{"compound": "ZrMoO4F2", "space_group": "#47", "method": "PET-OMAD-S (machine-learned potential)", "incompressibility [GPa]": 141}
{"compound": "Pb5CdTe6", "space_group": "C2/m", "system": "+1% uniaxial strain along [100]", "method": "GGA-PBEsol", "average volume per atom [Å³ per atom]": 32}